DFT results

Calculations on the MgCdZn2O4(230) surface (No. 31) with r²SCAN yield a surface energy per unit area of 1.14 J/m2. With r2SCAN+rVV10, we obtain for the DyAlO3(001) surface (No. 62) a surface energy per unit area of 2.14 J/m2. With r²SCAN, we obtain for the Rh8Zn5B4(010) surface (No. 65) a surface energy per unit area of 1.83 J/m2. Calculations on the Ti2GaGe3(102) surface (No. 38) with r²SCAN yield a surface energy per unit area of 1.41 J/m2. Calculations on the Hf2Ta2Al3(11-23) surface (No. 191) with r²SCAN yield a surface energy per unit area of 2.44 J/m2. With r2SCAN+rVV10, we obtain for a (10-14)-oriented surface of otavite (CdCO3) (No. 167) a surface energy per unit area of 0.64 J/m2. With r²SCAN, we obtain for the hexagonal Gd(OH)3(12-30) surface a surface energy per unit area of 0.44 J/m2. Calculations on the Cu2HgGeTe3S(10-1) surface (No. 8) with r2SCAN+rVV10 yield a surface energy per unit area of 0.50 J/m2. Calculations on the (10-11) surface of Ti2TlC (P63/mmc) with r²SCAN yield a surface energy per unit area of 1.89 J/m2. With r²SCAN, we obtain for the Cu2InAlSe2S2(11-1) surface (No. 5) a surface energy per unit area of 0.48 J/m2. With r2SCAN+rVV10, we obtain for the SrPtIn(210) surface (No. 62) a surface energy per unit area of 0.92 J/m2. With GGA-PBEsol, we obtain for the Cu6Zn2Ge(001) surface (No. 2) a surface energy per unit area of 1.09 J/m2. With r2SCAN+rVV10, we obtain for the wurtz-kesterite Cu2ZnSiS4(011) surface a surface energy per unit area of 0.56 J/m2. With r²SCAN, we obtain for the CaIrIn4(015) surface (No. 51) a surface energy per unit area of 0.95 J/m2. With r2SCAN+rVV10, we obtain for the (101) surface of Mg2PtO4 (Imma) a surface energy per unit area of 1.78 J/m2. Calculations on the L21 Pd2MnAl(111) surface with r²SCAN yield a surface energy per unit area of 1.64 J/m2. Calculations on the (10-13) surface of Li2ZnS2 (P3m1) with r2SCAN+rVV10 yield a surface energy per unit area of 0.57 J/m2. Calculations on the (120) surface of MgZn4Se5 (I-4) with r²SCAN yield a surface energy per unit area of 0.44 J/m2. With r²SCAN, we obtain for the GdAu(101) surface (No. 63) a surface energy per unit area of 1.02 J/m2. Calculations on the CaHg2(11-22) surface (No. 191) with r²SCAN yield a surface energy per unit area of 0.65 J/m2. Calculations on the (001) surface of TiCd (P4/nmm) with r²SCAN yield a surface energy per unit area of 0.95 J/m2. Calculations on the Al2TeSe2(301) surface (No. 109) with r2SCAN+rVV10 (remark: may be polar) yield a surface energy per unit area of 0.72 J/m2. Calculations on the ZnBe3Te4(210) surface (No. 215) with r2SCAN+rVV10 yield a surface energy per unit area of 0.68 J/m2. With r²SCAN, we obtain for the Ag5Ga(13-1) surface (No. 12) a surface energy per unit area of 0.87 J/m2.